DFT results

In the lab, CaO (cubic, Fm-3m) shows a formation enthalpy of -151.9 kcal/mol. According to r2SCAN+rVV10, B2 CaO has a formation energy per atom of -2.8 eV atom⁻¹.

At the HSE06 hybrid DFT level, Ba3Tm2O6 (space group R-3c, #167) (remark: 4f moments left out) shows a magnetic moment of 0.0 Bohr magnetons per atom.

According to r2SCAN+rVV10, AgCoS2 (space group P63/mmc, #194) has a magnetic moment of 0.0 Bohr magnetons per atom.

In the lab, BaHgGeSe4 (Ama2) shows a band gap of 2.49 eV (orthorhombic). According to HSE06 hybrid DFT, BaHgGeSe4 (space group Ama2, #40) has a calculated energy gap of 2.1 eV.

At the GGA-PBE level, LaAuCd (space group P-62m) shows a magnetic moment of 0.0 Bohr magnetons per atom.

At the r2SCAN meta-GGA level, Mn3FeIr2 (space group I41md) shows a mean atomic volume of 13 A^3/atom.

At the PBEsol+DMFT at 600 K with a fixed double counting, paramagnetic level, Sc3Co4Ge4 (space group Immm, #71) (double counting: fixed, kelvin: 600) shows an E_g (DMFT, paramagnetic) of 0.0 eV, a DMFT mass renormalization of 1.4, a DMFT Sommerfeld coefficient per mole of formula units of 28.1 mJ/(mol K²), a DMFT long-time local moment along one axis in the paramagnetic state, maximum over sites of 0.3 μB and a largest single-axis instantaneous local moment from dynamical mean-field theory of 1.45 μB.

According to r2SCANh, RbInSe2 (space group I-42d) has a calculated lowest direct bandgap of 2.36 eV, a mass density of 4.36 g/cm³ and a formation energy ΔE_cp relative to the most competing phases of 50 meV atom⁻¹.

According to r2SCAN meta-GGA, CoIrBe2 (space group Fm-3m, #225) has a formation energy per atom of -0.4 eV atom⁻¹.

According to r2SCAN+rVV10, CsLuS2 (space group P63/mmc, #194) has a mass density of 5.67 g/cm³, a formation energy ΔE_cp relative to the most competing phases of -88 meV atom⁻¹ and a cohesive energy of 5.00 eV atom⁻¹.

According to r2SCAN meta-GGA, NaO3 (space group Imm2, #44) has a magnetic moment of 0.0 Bohr magnetons per atom.

At the HSE06 hybrid DFT level, K2BaMgSb2 (space group Pmc21) shows a formation energy per atom of -0.8 eV atom⁻¹.

At the GGA-PBE level, TlHg4F5 (space group Cm, #8) shows a mass density of 8.40 g/cm³, a formation energy ΔE_cp relative to the most competing phases of 44 meV atom⁻¹ and a cohesive energy of 2.12 eV atom⁻¹.

At the a learned potential, which relaxed it where DFT didn't level, Ba3La2Fe3O12 (space group R3, #146) shows a volume V from ML-potential-only geometry optimization of 13.24 A^3/atom, a ΔE_f (MLIP-only relaxation) of -2.566 eV atom⁻¹ and a ΔE_hull from MLFF-only structural relaxation of 78 meV atom⁻¹.

At the GGA-PBE level, full-Heusler Rh2MnSi shows a formation energy per atom of -0.6 eV atom⁻¹.

According to r2SCAN+U, CaMn2PdO6 (space group Cmmm, #65) has a mass density of 5.47 g/cm³ and a formation energy ΔE_cp relative to the most competing phases of 31 meV atom⁻¹.

According to r2SCAN+rVV10, Ca2NI (space group R-3m, #166) has a mean atomic volume of 22 A^3/atom.

According to GGA-PBE, Y3Ni13B2 (space group P6/mmm, #191) has a formation energy per atom of -0.4 eV atom⁻¹.

At the r2SCAN+rVV10 level, MnCl3 (space group R-3m, #166) shows a largest atomic magnetic moment of 3.93 μB, a volume magnetization μ_0M of 0.26 T, a spin polarization ratio at the Fermi energy (absolute value) of 100 % and an energy gain of the FM state over the most stable alternative spin configuration of -9 meV per magnetic atom.

At the r2SCAN meta-GGA level, Ba2AlAsO6 (space group Fm-3m) shows a mass density of 6.64 g/cm³, a formation energy ΔE_cp relative to the most competing phases of 278 meV atom⁻¹ and a cohesive energy of 5.26 eV atom⁻¹.

According to HSE06 hybrid DFT, LiBeN (space group P21/c) has a calculated lowest direct bandgap of 4.19 eV and a mass density of 1.99 g/cm³.

At the r2SCAN meta-GGA level, TbMn6GaGe5 (space group P-6m2, #187) shows a mass density of 7.66 g/cm³, a formation energy ΔE_cp relative to the most competing phases of 65 meV atom⁻¹ and a Fermi-level density of states of 0.49 per eV per atom.

According to HSEsol, Mg2BeP2 (space group P21/c) has a magnetic moment of 0.0 Bohr magnetons per atom.

According to GGA-PBE, Ti2VO6 (space group P42/mnm, #136) has a formation energy per atom of -2.8 eV atom⁻¹.

At the GGA-PBE level, Mg(OH)Br (space group P63mc) shows a mass density of 3.41 g/cm³ and a cohesive energy of 3.68 eV atom⁻¹.

According to r2SCAN meta-GGA, Os2ZrSi (space group Fm-3m) has a mass density of 13.79 g/cm³ and a cohesive energy of 7.10 eV atom⁻¹.

According to r2SCAN+U, Cs2CuFeF6 (space group Fm-3m, #225) has a mass density of 5.25 g/cm³.

At the r2SCAN+rVV10 level, RuBr2Cl2 (space group Cmmm, #65) shows a formation energy per atom of -0.6 eV atom⁻¹.

According to r2SCAN meta-GGA, Ba3In2O5Cl2 (space group I4/mmm) has a mass density of 5.79 g/cm³, a formation energy ΔE_cp relative to the most competing phases of -4 meV atom⁻¹ and a cohesive energy of 4.83 eV atom⁻¹.

At the r2SCAN (on a learned potential's structures, which DFT didn't relax again where its forces were small, with any size correction from that potential's own relaxations) level, Na2CdO2 (space group C2/c, #15) (ion: Na, by: vacancy, directions: 1) shows a Na vacancy migration barrier of 0.27 eV.

According to r2SCAN+U+rVV10, TlVHBr2 (space group Amm2) has a magnetic moment of 0.0 Bohr magnetons per atom.

At the r2SCAN meta-GGA level, Eu2HF3 (space group P4/nmm, #129) (remark: the magnetic order is undecided) shows a largest atomic magnetic moment of 6.74 μB, a volume magnetization μ_0M of 1.70 T, a spin polarization ratio at the Fermi energy (absolute value) of 100 % and an energy gain of the FM state over the most stable alternative spin configuration of 0.0 meV per magnetic atom.